Computed values

crystal, case, method, remark, energy vs. the AbA Ba stacking [meV per unit cell], interlayer distance between facing atomic planes [angstrom]
bilayer of boron phosphide on WSSe (Se-W-S from the bottom) midway between AbA Ba and AbA Cb stacking, "stacking listed bottom to top, anions in uppercase, layers strained to a common in-plane lattice constant", optB86b-vdW, not checked against measurements; sensitive to the choice of valence shells, -4.83, 3.424